First-principles data

formula	symmetry	system	functional	remark	E_form [eV atom⁻¹]
TiMoSi2	Pmn2_1, no. 31	-	PBE	-	-0.52
ordered InP0.4As0.6	R3m, no. 160	-	rVV10	doubtful: it includes the strain energy of another functional's geometry	-0.19
MoReS2Te2	Cm	sheet, 1 layer	PBE+rVV10L	doubtful: it includes the strain energy of another functional's geometry	-0.28
defect chalcopyrite CdIn2Se4	I-4, no. 82	-	PBEsol	-	-0.53